First-principles data

- HfO2 (space group Pca21, orthorhombic), complex of a Zr-on-Hf substitution and a Mg-on-Hf substitution (Zr_Hf–Mg_Hf): hybrid DFT (HSE06) (remark: the host may rearrange around Mg_Hf(0)) binding energy for neutral defects (isolated defects minus complex) 0.53 eV